formula & system & theory & remark & result \\
\hline
gaseous PH & - & PBE0-D3(BJ) & - & dipole moment 0.44 D; HOMO energy -7.40 eV; computed HOMO-LUMO gap 4.52 eV; zero-point energy 14.2 kJ/mol; standard entropy at 298 K 196 J/(mol K); harmonic wavenumber of the strongest infrared band 2372 cm-1 \\
hydroxylated α-Al$_{2}$O$_{3}$ (0001) facet with bridge-bonded OH at a surface concentration of 15.3/nm² & Mo atom (in Cl4Mo; bonded to 4 Cl, and to O of the surface) of the adsorbed product of the step O-H* + MoCl5 → O-MoCl4* + HCl, surface coverage 0.73 nm⁻² & HSE06 ΔSCF on r2SCAN+rVV10 geometries & not checked against measurements; the product may have lower forms; less sure, as electrons probably drifted into a level that the hole pulls down; about the mean of a spin-split line; functionals disagree widely; less sure for a transition metal in a compound & core-level Mo 3d5/2 binding-energy shift (relative to Mo bonded to 6 C in gaseous hexacarbonylmolybdenum) 1.83 eV \\